DFT results

crystal	space group	system	functional	remark	average electron effective mass [mₑ]
NaTaBr6	C2/m	sheet, 2 layers	r2SCAN+D3(BJ)	doubtful	1.67